## YSc2In3N6 (space group Cm)
DFT-LDA results
electron effective mass: 0.20 mₑ

## c-Na3SbS4, under +6.75% shear between [001] and [110]
DFT (PBEsol) results
computed direct band gap: 1.813 eV

## W2S3Se (space group P-6m2)
GFN1-xTB (tight binding) results
energy relative to the P3m1 ordering: -6.550 meV atom⁻¹

## Li2CuS2 (space group P-4m2), P-4m2 configuration, 67% heteroatomic pairs
PET-OMAD-S (machine-learned potential) results
cell volume per atom: 16.5 Å3/atom